According to DFT-r2SCAN, Tm3Lu3AuBi2 in P-62m has a B0 of 67 GPa.

At the DFT-r2SCAN level, GdBiNb₂O₈ in C2, No. 5 shows a B0 of 138 GPa.